Calculated properties

[RPBE at r2SCAN's lattice] 3C-SiC, complex of a B substitutional on C and a C monovacancy, 3C polytype, charge state +1, point group Cs: mean distance from B to 3 Si neighbours (for the defect's B) = 1.901 Å